Computed values

(111) surface of iridium with 25% of its fcc hollows occupied by oxygen in a 2×2 superstructure, surface Ir atom (bonded to 9 Ir, and to Si of the adsorbate; 1.2 Å below the adsorbate-free surface's top heavy atom) beside intact adsorbed SiH2, 0.98 nm⁻² coverage; r²SCAN+rVV10 (remark: at best metastable, as a reacted form is lower; a bond of the surface opens); shortest bond length Ir-Ir: 2.70 Å; longest bond length Ir-Ir: 2.74 Å; bond length Ir-Si (to the adsorbate): 2.35 Å